Computed values

r2SCAN+rVV10 run on bare, unpassivated (110) RuAl, surface Ru atom (bonded to 6 Al and 4 Ru, and to 2 Cl of the adsorbate; 0.1 Å above the adsorbate-free surface's top heavy atom) beside reacted PCl3 (split into P (on Al and Ru) and 3 × Cl (on Al and Ru)), at a coverage of 1.00/nm² (remark: other products may be lower) finished: shortest Ru–Al bond length = 2.56 angstrom, maximum bond distance r_max(Ru–Al) = 2.67 angstrom, shortest Ru–Ru bond = 2.94 angstrom, length of the longest ruthenium–ruthenium bond = 3.11 angstrom, shortest Ru–Cl_ads bond distance = 2.49 angstrom, longest Ru–Cl bond length to the adsorbate = 2.77 angstrom